Computed values

monoclinic C12H8N4S4Zn [C2/c, #15] by r2SCAN+rVV10 shifted to the HSE06 gap => refractive index at long wavelengths 1.87, electronic permittivity 3.48, refractive index at 589 nm 1.93, birefringence at long wavelengths 0.176, birefringence at 589 nm 0.188, Abbe number 18
C5H12Br3Cu2N [P-1] by r2SCAN+rVV10 shifted to the HSE06 gap => refractive index at long wavelengths 1.79, electronic permittivity 3.19, refractive index at 589 nm 1.82, birefringence at long wavelengths 0.050, birefringence at 589 nm 0.056, Abbe number 32
Nd2(SO4)3 [C2/c] by r2SCAN shifted to the HSE06 gap => refractive index at long wavelengths 1.65, electronic permittivity 2.73, refractive index at 589 nm 1.67, birefringence at long wavelengths 0.026, birefringence at 589 nm 0.027, Abbe number 67
monoclinic VPaO5 [C2/c, #15] by r2SCAN shifted to the HSE06 gap => refractive index at long wavelengths 2.00, electronic permittivity 3.99, refractive index at 589 nm 2.06, birefringence at long wavelengths 0.085, birefringence at 589 nm 0.091, Abbe number 22
MnAlCm3S7 [P63] by r2SCAN shifted to the HSE06 gap => refractive index at long wavelengths 2.53, electronic permittivity 6.42, refractive index at 589 nm 2.68, birefringence at long wavelengths 0.005, birefringence at 589 nm 0.015, Abbe number 12
KNaNbBr6 [P-31c] by r2SCAN+rVV10 shifted to the HSE06 gap => refractive index at long wavelengths 1.91, electronic permittivity 3.65, refractive index at 589 nm 1.88, birefringence at long wavelengths 0.043, birefringence at 589 nm 0.094, onset of direct absorption at 1 per μm 1.59 eV
tetragonal Sn2OsNiNb2 [I-42d, #122] by r2SCAN shifted to the HSE06 gap => refractive index at long wavelengths 4.74, electronic permittivity 22.5, refractive index at 589 nm 5.22, birefringence at long wavelengths 0.009, birefringence at 589 nm 0.699, onset of direct absorption at 1 per μm 1.23 eV
tetragonal Ti7HfBa8O24 [I4mm, #107] by r2SCAN shifted to the HSE06 gap => refractive index at long wavelengths 2.21, electronic permittivity 4.88, refractive index at 589 nm 2.28, birefringence at long wavelengths 0.037, birefringence at 589 nm 0.054, Abbe number 22
triclinic LiScI4O12 [P-1, #2] by r2SCAN+rVV10 shifted to the HSE06 gap => refractive index at long wavelengths 2.01, electronic permittivity 4.02, refractive index at 589 nm 2.06, birefringence at long wavelengths 0.174, birefringence at 589 nm 0.191, Abbe number 27
monoclinic AgBiO5Se [C2/c, #15] by r2SCAN shifted to the HSE06 gap => refractive index at long wavelengths 2.10, electronic permittivity 4.41, refractive index at 589 nm 2.37, birefringence at long wavelengths 0.227, birefringence at 589 nm 0.630, onset of direct absorption at 1 per μm 1.98 eV
Ac3AgCo2O9 [Cc] by r2SCAN+U shifted to the HSE06 gap => refractive index at long wavelengths 2.87, electronic permittivity 8.22, refractive index at 589 nm 4.10, birefringence at long wavelengths 0.087, birefringence at 589 nm 0.314, onset of direct absorption at 1 per μm 1.66 eV
triclinic Bi2LiKF8 [P-1, #2] by r2SCAN shifted to the HSE06 gap => refractive index at long wavelengths 1.64, electronic permittivity 2.69, refractive index at 589 nm 1.66, birefringence at long wavelengths 0.031, birefringence at 589 nm 0.033, Abbe number 43